HSE run on 4H-SiC (space group P63mc), Ni on Si's site, 4H polytype, charge -1, spin 3/2, on the hexagonal site of Si, about C3v symmetry, nucleus: C with 3 Si at 1.84 to 1.85 Å and 1 Ni at 1.99 Å, 1.99 Å from the atom with the most spin finished: smallest-magnitude principal component of the carbon-13 HFC tensor = 12.5 MHz, ¹³C hyperfine tensor eigenvalue with the second-largest absolute value = 12.5 MHz, principal ¹³C hyperfine coupling constant of largest magnitude = 28.2 MHz, part of the ¹³C hyperfine constant a_iso due to core-electron spin polarization = -5.92 MHz